compound  space group  system  theory  remark  E_form [eV atom⁻¹]
Bi1 K2 S2 Sb1 Te2  #6  1 + 1 superlattice  hybrid DFT (HSE06)  doubtful: it includes the strain energy of another functional's geometry  -0.66